r2SCAN+rVV10 run on AlMe2(OiPr) adsorbed on bare α-quartz SiO2(0001), closed by siloxane bridges, molecular adsorption, coverage 0.70 nm⁻² finished: deformation energy of the substrate = 1.65 eV, adsorbate strain energy (distortion/interaction analysis) = 0.58 eV, ΔE_int of the deformed adsorbate and slab = -3.30 eV, adsorption energy contribution from nonlocal vdW correlation = -0.51 eV